Computed values

crystal; system; theory; shortest K–N bond length, q = +1 [Å]
InN; Kᵢ center; DD-RSH-CAM; 2.37